DFT results

At the ωB97M-V/SMD//B3LYP-D4 with no outer waters level, aqueous [ScF5(H2O)]²⁻ (octahedral, singlet) shows a lowest Wiberg bond order from Sc to F of 0.49, a highest Wiberg bond order from Sc to F of 0.56 and a Wiberg bond order from Sc to water of 0.23.